First-principles data

Crystal  Space group  Case  Theory  EA [eV]
RbNaMgO2  -  (001) film, about 9 Å thick (on the ordered crystal's own axes), with Tl for the outermost Rb  DFT (PBEsol)  2.01
Ba5P4  Cmce  (001) face, 8.3 Å thick  hybrid DFT (HSE06)  1.11